First-principles data

| crystal | system | method | remark | shortest distance from the molecule's Hf to an inhibitor's O [Å] | height of the precursor's Hf above the undisturbed layer's top heavy atom [Å] | net Bader charge of the adsorbed molecule [e] |
|---|---|---|---|---|---|---|
| amorphous SiO2 with 4.1 OH per nm² | tetrakis(tert-butoxo)hafnium adsorbed on a full inhibitor layer of acetic acid (bound by AcOH + OH* → C2H3O2* + H2O; 3.4 per nm²), 1.45 nm² cell | r2SCAN+rVV10 | one patch of a glass that a learned potential made; the slab has a lower form | 2.38 | 0.9 | 0.04 |